DFT results

NaLi2H3 in Immm, orthorhombic, carriers: holes; PBEsol, with HSE06's band energies; hole mobility from full matrix elements, along the best axis 140 cm²/(V s); weighted hole mobility, the mobility times the density-of-states mass to the power 3/2 110 cm²/(V s); momentum relaxation time of holes 23 fs; acoustic phonons' share of the holes' resistance, to the nearest 5% 20 %; holes' density-of-states mass on HSE06's bands 1.39 mₑ
NaScS2 in P63/mmc, carriers: holes; PBEsol, with HSE06's band energies; hole mobility from full matrix elements, along the best axis 45 cm²/(V s); hole mobility in the basal plane, where the crystal is tetragonal, trigonal or hexagonal 45 cm²/(V s); hole mobility along c, where the crystal is tetragonal, trigonal or hexagonal 6 cm²/(V s); weighted hole mobility, the mobility times the density-of-states mass to the power 3/2 29 cm²/(V s); momentum relaxation time of holes 14 fs; size of the Seebeck coefficient with 10¹⁸ holes per cm³, by that model 440 μV/K